## Al₂Ga₂Te₂SeS, two-dimensional structure
r²SCAN results
remark: doubtful
electron affinity: 3.68 eV

## BiSbTe3, neutral Bi-on-Sb antisite in a sheet, 20-atom cell
r²SCAN+rVV10 results
E_vac − E_VBM: 5.36 eV

## InSb, (110) film, about 9 Å thick
GGA-PBEsol results
electron affinity: 3.86 eV

## zirconium tantalum carbide Zr₃TaC₄ (Pm3̄m, cubic)
PET-OMAD-S (machine-learned potential) results
Voigt–Reuss–Hill shear modulus: 159.4 GPa
VRH-averaged elastic modulus E: 390.2 GPa
ΔE_mix vs. Fm3̄m ZrC and Fm3̄m TaC: -37.04 meV/atom
Poisson's ratio (Hill): 0.224
longitudinal wave velocity of the polycrystalline aggregate: 7.230 km/s
transverse sound velocity vt of the polycrystalline aggregate: 4.312 km/s

## chalcopyrite AgGaSe₂ (I4̄2d, tetragonal), (1 1 0) slab, 6.4 Å thick film
PET-MAD-S 1.6+D3(BJ) (machine-learned potential) results
specific surface energy: 0.51 J/m2

## alpha-cristobalite SiO₂, Oᵢ⁰, O-rich case, periodic cell with 24 atoms
LDA results
remark: doubtful: it includes the strain energy of another functional's geometry
defect formation energy: 1.48 eV

## bcc Sn
GGA-PBEsol results
calculated bandgap: 0.00 eV
experimental value: Sn (α, Fd-3m): band gap = 0.0 eV (0 K)

## Ag2InSn (P21/m), (010) surface, 4.9 Å film
GGA-PBEsol results
specific surface energy: 0.62 J/m2